Computed values

[DFT (PBEsol)] LaScB2O6 (R-3, rhombohedral), ε = +1.5% along [11-20], all other strain components zero: calculated lowest direct band-gap energy E_dir = 4.641 eV
[DFT (PBE)] silver orthovanadate (C2/c, monoclinic), (001) in-plane biaxial strain of -1.5%: calculated lowest direct band-gap energy E_dir = 1.167 eV